DFT results

Crystal; System; Functional; Average Bader charge per Sc atom [e]; Average Bader charge per Zr atom [e]; Average Bader charge per O atom [e]
polar orthorhombic (Pca21) ZrO2 with Sc on 12.5% of the cation sites and compensating vacancies on 3.12% of the O sites; (001) film at 0% biaxial strain, one quasi-random Zr28Sc4O62 cell; r²SCAN+rVV10; 2.12; 2.68; -1.35